formula; space group; case; functional; remark; result
La2ZnIn; P4/mmm, no. 123; (110) surface, 13.3 Å thick film; HSE06; -; N(E) within ~0.2 eV of E_F 0.781 states/eV per atom
HfAl; -; (110)-oriented film, around 12 angstroms thick, outermost hafnium swapped out for tantalum; rev-vdW-DF2; -; N(E) within ~0.2 eV of E_F 0.689 states/eV per atom
Mn2Co3Al; Cmmm; -; optB88-vdW; -; "N(E) within ~0.2 eV of E_F 0.425 states/eV per atom; spin polarization near the Fermi level 90.42 %; largest atomic spin magnetic moment 2.694 μB"
Rh2CuAl3; P4/mmm, no. 123; -; OFR2; -; N(E) within ~0.2 eV of E_F 0.234 states/eV per atom
ScZr8; -; (10-10) film, about 7 Å thick ({11-20} on the underlying hexagonal axes); PBEsol; -; N(E) within ~0.2 eV of E_F 1.678 states/eV per atom
Ni7GaP2; I4/mmm, no. 139; (100) surface, 5.4 Å thick film; PBEsol; -; N(E) within ~0.2 eV of E_F 0.616 states/eV per atom
Fe3As; Pm-3m, no. 221; (111) surface, 8.3 Å thick film; HSEsol; -; "N(E) within ~0.2 eV of E_F 0.279 states/eV per atom; spin polarization near the Fermi level -28.94 %; largest atomic spin magnetic moment 3.065 μB"
MnP-type platinum monogermanide; Pnma, no. 62; (110) surface, 9.4 Å thick film; WC; -; N(E) within ~0.2 eV of E_F 0.428 states/eV per atom
HfNi2Cu; I4/mmm, no. 139; (100) surface, 5.6 Å thick film; HISS+SOC; -; N(E) within ~0.2 eV of E_F 0.616 states/eV per atom
ThPt2; I4/mmm, no. 139; (001) surface, 14.3 Å thick film; SOGGA; -; N(E) within ~0.2 eV of E_F 0.335 states/eV per atom
LaBi3; I4/mmm, no. 139; (100) surface, 11.8 Å thick film; LDA; -; N(E) within ~0.2 eV of E_F 0.621 states/eV per atom
Ti4RuAg; P4/mmm, no. 123; -; PBEsol; -; "N(E) within ~0.2 eV of E_F 0.593 states/eV per atom; arithmetic mean of the Voigt and Reuss shear moduli 74.22 GPa; Young's modulus (Voigt–Reuss–Hill average) 190.5 GPa; C11 281.2 GPa; C12 77.24 GPa; C13 107.4 GPa"
Fe2Co3Ni4; C2/m, no. 12; (100) surface, 10.0 Å thick film; r2SCAN; -; "N(E) within ~0.2 eV of E_F 0.720 states/eV per atom; spin polarization near the Fermi level -62.63 %; largest atomic spin magnetic moment 3.072 μB"
L12 VRh3; -; (111) surface, 6.5 Å thick film; MVS; -; N(E) within ~0.2 eV of E_F 1.111 states/eV per atom
MgPd8; I4/mmm; -; vdW-DF3-opt1; -; N(E) within ~0.2 eV of E_F 1.231 states/eV per atom
La3PtCu; C2/m, no. 12; (010) surface, 6.1 Å thick film; HSE06; -; N(E) within ~0.2 eV of E_F 0.783 states/eV per atom
Mg3Y3PdCu2; P-62m, no. 189; (10-10) surface, 19.2 Å thick film; r2SCAN; -; N(E) within ~0.2 eV of E_F 0.922 states/eV per atom
Ti2Sn; I4/mmm; (001) surface, 18.0 Å film; r2SCAN+SOC; -; N(E) within ~0.2 eV of E_F 1.388 states/eV per atom
V3W6Cr2; -; (110)-oriented film, ≈8-Å-thick layer with the outermost Cr substituted by Mo, indices in the ordered crystal's lattice basis; r2SCAN; -; N(E) within ~0.2 eV of E_F 0.719 states/eV per atom
Ni3Au2CuSn6; P-3m1, no. 164; (10-10) surface, 3.5 Å thick film; LDA; -; N(E) within ~0.2 eV of E_F 0.623 states/eV per atom
Mg2Ga2Al3; C2/m; (110) surface, 11.2 Å film; HSE06; doubtful; N(E) within ~0.2 eV of E_F 0.263 states/eV per atom
Sc3Pd2Zn; P4/mmm; (110) surface, 4.7 Å film; r2SCAN; doubtful; N(E) within ~0.2 eV of E_F 0.812 states/eV per atom
PtCu4Ga; P-3m1, no. 164; (11-20) surface, 8.3 Å thick film; SG4; -; N(E) within ~0.2 eV of E_F 0.351 states/eV per atom
HfPdSi; P-62m; (10-10) surface, 13.2 Å film; rev-vdW-DF2; -; N(E) within ~0.2 eV of E_F 0.347 states/eV per atom